Calculated properties

Formula & Space group & Functional & Calculated energy band gap [eV] \\
\hline
Al$_3$Si & Pm-3m & DFT-HSE06 & 0.00 \\